With HSE06+D3(BJ), we obtain for monoclinic PtSSe (#12) (remark: without LO-TO splitting) a highest-frequency Γ mode without LO–TO splitting of 358 cm-1.

With PET-OMat-S (machine-learned potential), we obtain for cubic Ni4N (tetranickel nitride) (#221) (biaxially strained by -0.8% in the (001) plane) (remark: without LO-TO splitting) a highest-frequency Γ mode without LO–TO splitting of 588 cm-1.

With DFT (r2SCAN), we obtain for monoclinic Si2Ge3C (#8) (remark: without LO-TO splitting) a highest-frequency Γ mode without LO–TO splitting of 721 cm-1.

Calculations on tetragonal Mg4Cl3FAt4 (#121) with HSE06+D3 (remark: without LO-TO splitting) yield a highest-frequency Γ mode without LO–TO splitting of 326 cm-1.